Si4N4SO (Cm, #8), neutral silicon vacancy (4-fold site), 30 atoms per supercell | revTPSS | highest spin moment of any atom: 0.554 μB
sodium trivanadate (P21/m, #11), neutral oxygen vacancy (site 6 of 8), 48 atoms per supercell | DFT-PBEsol (remark: doubtful) | highest spin moment of any atom: 0.615 μB
CoRu (P4/mmm, #123) | DFT-PBEsol (remark: doubtful) | highest spin moment of any atom: 0.298 μB
NaCrSe2(11-20) slab (R-3m, #166), film thickness 7.4 Å | DFT-PBEsol | highest spin moment of any atom: 2.851 μB